Computed values

Mo(110) without adsorbates, one impact of a neutral 25 eV Xe atom, incident along the normal, aimed at a point 0.1 Å from the highest Mo atom, on a line that passes 0.10 Å from Mo at the top and 1.47 Å from Mo 2.1 Å below the top, slab at 0 K / r2SCAN molecular dynamics (remark: the total energy wasn't well conserved; one trajectory, not a mean) / maximum E_recoil over all Mo atoms of the slab 16.54 eV